First-principles data

PrBr₂Cl [P2₁/m]
functional: r2SCAN+rVV10 shifted to the HSE06 gap
remark: 4f levels left out
onset of direct absorption at 1 per μm: 4.95 eV
calculated onset above band gap: 0.27 eV
onset of direct absorption at 10 per μm: 5.34 eV
direct absorption at 589 nm: 0.00 per μm
efficiency of an ideal solar cell 0.5 μm thick by direct absorption: 0.0 %